First-principles data

Na5AuCl4 in C2/m was studied in PET-OMAD-S+D3(BJ) (machine-learned potential), where its formation energy equals -1.50 eV/atom.